Formula & Space group & Case & experiment & Theory & Remark & Result \\
\hline
Ca₂CdSb₂ & Pnma & - & - & SevenNet-l3i5+D3(BJ) (machine-learned potential) & - & energy of formation -0.83 eV per atom \\
KPdH (100) & Cmcm & film thickness 10.9 Å & - & HISS+SOC & - & calculated smallest direct gap 1.944 eV \\
Li₈Rh₄AlGa₃ & P4̄3m & - & - & WC & doubtful: it includes the strain energy of another functional's geometry & energy of mixing from Li2RhGa and Li2RhAl in the F-43m structure -0.869 meV/atom \\
FeCoSi & - & (010) film, about 7 Å thick, with Zr for the outermost Co & - & PBEsol & - & mean distance to the nearest neighbour 2.324 Å; height between the outermost atoms 7.258 Å; distance from a replaced site to the nearest atom of the rest of the film 2.559 Å \\
Sn₂SiGeN₄ & Cm & - & - & HSE06 & - & hole mass (harmonic mean over directions) 0.614 m_e \\
Cu3Au-type Pt₃In & - & substitutional Hg on the In site (Hg_In), sublattice concentration 1/8 & - & AM05 & - & density of states within about 0.4 eV of the Fermi level 0.743 states/eV per atom \\
6H-BaFeO3 & P63/mmc & Br substituting for Fe (site 2 of 2), 1 in 6 & - & PBEsol & doubtful & substitution energy 5.62 eV \\
Si₇C (100) & I4̄2m & film thickness 5.2 Å & - & HSE06 & - & calculated band gap 0.45 eV \\
GaAl₆P₂As₅ & Imm2 & - & - & PBEsol+D3(BJ) & - & calculated widest gap near the Fermi level 1.312 eV; calculated gap between filled and empty levels 1.312 eV \\
TaWV₂S₈ & P6̄m2 & neutral interstitial H (Hᵢ), 36-atom cell, chemical potentials of the pure elements & - & optPBE-vdW & doubtful: it includes the strain energy of another functional's geometry & defect formation energy 0.10 eV \\
calcium selenate (CaSeO₄) & Cmce & - & CaSeO4 (phase not stated): formation enthalpy -265.25 kcal/mol (298 K) & optB86b-vdW & doubtful: it includes the strain energy of another functional's geometry & energy of formation -1.80 eV per atom \\
Fr₂CuF₅ & P4/mmm & - & - & r²SCAN & - & energy of formation -2.37 eV per atom \\